Simulation summary

[PET-OMAD-S (machine-learned potential)] hcp Hf, +1.5% biaxial strain in the (10-10) plane: lowest q = 0 optical phonon frequency ν_opt (minus sign if imaginary) = 72.88 1/cm
[DFT (LDA)] In3GaAlSb5 in R3m: enthalpy of formation = -0.10 eV/atom
[DFT (PBEsol)] hexagonal ordered W0.8Mo0.2N in P-6m2, no. 187, -1% biaxial strain in the (0001) plane: calculated energy gap = 0.00 eV
[SevenNet-0 (machine-learned potential)] Zr2NSe in R-3m: modulus of rigidity (Hill average) = 61.92 GPa, polycrystalline Young's modulus (Hill) = 163.9 GPa, c11 = 223.4 GPa, c12 = 87.43 GPa, c13 = 126.7 GPa, c33 = 301.7 GPa